Computed values

1. Au2SbAsS4 (P1, triclinic), -3% biaxial strain parallel to (010): LAK calculated minimum vertical band gap 1.863 eV